DFT results

- La4SiAs2 in I-42d: r2SCAN+rVV10 real part of the relative permittivity at 633 nm 2.5, imaginary permittivity ε″ at 633 nm 8.3
- Sm3Ga5O12 (SmGG) in Ia-3d: r2SCAN conduction-band effective mass 0.35 m₀
- LaMg10Ag2 in Fmmm: r2SCAN resistivity × MFP, worst axis 20.1 ×10⁻¹⁶ Ω m²
- Fe14IrGe in Cmmm: r2SCAN heat of formation -0.05 eV atom⁻¹
- Zr3CS3 in P2_1/m: r2SCAN (remark: metallic, and in good metals electrons carry most of the heat) ratio of bulk to shear moduli (K/G) 1.36, longitudinal speed of sound 6.07 km/s, transverse elastic wave velocity v_t 3.70 km/s, Debye velocity 4.09 km/s, characteristic Debye temperature Θ 461 K, amorphous limit of the lattice thermal conductivity 1.1 W/(m·K)
- CrZrTe4 in P2/m: r2SCAN+rVV10 average QTAIM atomic volume of Cr 12.2 Å3, average QTAIM atomic volume of Zr 14.8 Å3, average QTAIM atomic volume of Te 36.1 Å3
- Li6CuF12 in R-3: r2SCAN closest Cu–F contact distance 1.78 Å, closest Li–F contact distance 1.91 Å
- Y3Cu4Ga2 in C2/m: r2SCAN average QTAIM atomic volume of Y 15.8 Å3, average QTAIM atomic volume of Cu 19.6 Å3, average QTAIM atomic volume of Ga 21.5 Å3
- Sr2IrCuC in P4/mmm: r2SCAN elastic stiffness constant C11 116 GPa, elastic stiffness constant C12 20.0 GPa, elastic stiffness constant C13 16.5 GPa, elastic stiffness constant C33 370 GPa, elastic stiffness constant C44 14.8 GPa, elastic stiffness constant C66 23.2 GPa
- CsEuBi in P4/nmm: r2SCAN+rVV10 heat of formation -0.86 eV atom⁻¹
- BaScSb in P4/nmm: r2SCAN+rVV10 magnitude of C_Q(Sc) 5.83 MHz, highest NQR transition frequency for Sc 1.25 MHz, principal EFG component V_zz at the Sb site 3.84 ×10²¹ V/m², η_Q(Sb) 0.00, magnitude of C_Q(Sb) 50.4 MHz, highest NQR transition frequency for Sb 15.1 MHz
- C10H12La2O16 in P2_1/c: r2SCAN+rVV10 ratio of bulk to shear moduli (K/G) 2.19, longitudinal speed of sound 4.89 km/s, transverse elastic wave velocity v_t 2.61 km/s, Debye velocity 2.91 km/s, characteristic Debye temperature Θ 404 K, amorphous limit of the lattice thermal conductivity 1.2 W/(m·K)
- CoNbSe4 in Pmn2_1: r2SCAN+rVV10 average QTAIM atomic volume of Co 10.2 Å3, average QTAIM atomic volume of Nb 12.9 Å3, average QTAIM atomic volume of Se 25.3 Å3
- ScMgZnGa in F-43m: r2SCAN ω_p 4.45 eV, root mean square (RMS) electron velocity on the Fermi surface 7.23 ×10⁵ m/s, product of resistivity and mean free path 18.9 ×10⁻¹⁶ Ω m²
- IrZn in C2/m: r2SCAN reflectivity at 450 nm 59 %, reflectivity at 550 nm 56 %, reflectivity at 633 nm 56 %, reflectivity at 650 nm 56 %
- (O2)Sb(Cl2)F6 in P-1: r2SCAN+rVV10 magnitude of m_s(O) with SOC 0.36 μ_B
- YAg7Al5 in Imm2: r2SCAN number of 4d electrons per yttrium atom in filled states 2.2, occupied Y 4d band center relative to the Fermi level -2.23 eV, number of 4d electrons per silver atom in filled states 9.8, occupied Ag 4d band center relative to the Fermi level -5.53 eV, number of 3p electrons per aluminum atom in filled states 2.6, occupied Al 3p band center relative to the Fermi level -3.78 eV
- MgScInTe3 in Cmcm: r2SCAN+rVV10 closest Mg–Te contact distance 2.72 Å, closest Sc–Te contact distance 2.98 Å, closest In–Te contact distance 3.38 Å
- Pt3V2Se8 in Pbam: r2SCAN shear modulus μ 18.0 GPa, modulus of elasticity in tension 46.0 GPa, Poisson's coefficient ν 0.28, density ρ 7.66 g/cm³, bulk modulus under hydrostatic loading 31.8 GPa, universal anisotropy index (5G_V/G_R + K_V/K_R − 6) 3.9
- Ba3LaInSe6 in R-3c: r2SCAN+rVV10 heat of formation -2.04 eV atom⁻¹
- Cs2MnPo2 in Ibam: r2SCAN magnetic transition temperature from mean-field theory (MFT) 310 K, Curie–Weiss temperature -329 K, width of the magnon spectrum 32 meV, maximum spin-wave velocity 18 km/s
- K6Br5F in C2/m: r2SCAN+rVV10 principal EFG component V_zz at the F site 0.07 ×10²¹ V/m², η_Q(F) 0.60
- SrAs2O6 in P6_3/mcm: r2SCAN conduction-band effective mass 0.50 m₀
- C10H8AuCl2N3O3 in C2/c: r2SCAN + spin-orbit coupling spin-orbit-induced spin splitting in the valence band 0.00 meV, linear-in-k valence-band spin-splitting parameter 0.00 eV Å, conduction-band spin splitting 0.00 meV, conduction-band spin-splitting coefficient α 0.00 eV Å